Computed values

| Compound | Space group | System | Theory | Remark | E_step per period along the step [meV] | Step formation energy β per unit length [meV/Å] |
|---|---|---|---|---|---|---|
| Rh (rhodium metal) | #225 | step along [1-12] on the (110) surface, unreconstructed, one layer high, from the vicinal (7 5 -1) surface with terraces 6.5 Å wide | GGA-PBEsol | the same calculation in r2SCAN+rVV10 missed its lab check | 293 | 63.4 |